r2SCAN gives MgZn₅Sc₃As₆ (R3) a volume of 19.2 Å³ per atom.

r2SCAN predicts that an ordered Mg₀.₂₅Cd₀.₇₅Se₀.₂₅Te₀.₇₅(112̄0) slab (P3m1) (4.5 Å slab) has a surface energy of 0.25 J/m².